First-principles data

With r²SCAN+rVV10, we obtain for a random alloy of SnxW1−xS2 (x = 0.619) (#164) a formation energy of -0.52 eV per atom.
Calculations on germanium incorporated on the phosphorus sublattice in orthorhombic SiP2 (#55) (4h site at (0.11, 0.61, 0.5)) with r²SCAN+rVV10 with HSE06 band edges (remark: further charges may be stable) yield a unpaired electrons (charge 0) of 1 and a unpaired electrons (charge -1) of 0.00.
Calculations on a random alloy of Ca3Ge0.762Pb0.238O (#221) with HSE06 yield a calculated band gap of 0.46 eV.
With r2SCAN, we obtain for the (001) facet of In2AuEu (#63) (terminated by In over In) a work function of 4.16 eV.
With r2SCAN, we obtain for the (010) facet of Sn4Pd2Sr3 (#12) (terminated by Sn4Pd2Sr3 over Sn4Pd2Sr3) an outer atoms move out from slab middle (Sr) of -0.04 Å and an outer atoms move out from slab middle (Pd) of -0.35 Å.
Calculations on chlorine incorporated on the oxygen sublattice complexed with hafnium incorporated on the zirconium sublattice in monoclinic ZrO2 with HSE06 (remark: Cl_O–Hf_Zr(+3) has rearranged away from the named sites; the host may rearrange around Cl_O–Hf_Zr(+3)) yield a net spin moment (charge +3) of 0 μB.
Calculations on cadmium incorporated on the silver sublattice in AgKO (#139) with HSE06 yield a transition level above valence band (+1/0) of 2.08 eV, a transition level below conduction band (+1/0) of 0.86 eV, a transition level above valence band (0/-1) of 2.82 eV and a transition level below conduction band (0/-1) of 0.12 eV.
Calculations on Ti on V's site in TlVO(SO4)2 (P212121) with r²SCAN with HSE06 band edges (remark: further charges may be stable) yield a zero phonon line (electron capture at charge 0) of 1.55 eV, a relaxation energy (electron capture at charge 0) of 1.05 eV, a mean phonon energy (electron capture at charge 0) of 46 meV and a classical barrier to nonradiative capture (electron capture at charge 0) of 0.06 eV.
With HSE06, we obtain for the (001) facet of C7H6NNaO3S2 (#19) (terminated by H over CH, from the bulk band edges) an ionization potential of 5.67 eV.
With r2SCAN, we obtain for the (001) facet of In6IrSr (#51) (terminated by In over 2 In) a work function of 4.25 eV.
Calculations on the (10-10) surface of Y8CuAl3 (P63mc) (ending in half a plane of Y over Y) with r2SCAN yield a work function of 2.99 eV.
With HSE06, we obtain for the (100) facet of TiSr2BaO5 (#71) (terminated by TiSr2BaO5 over TiSr2BaO5, from the bulk band edges) an electron affinity of 0.30 eV.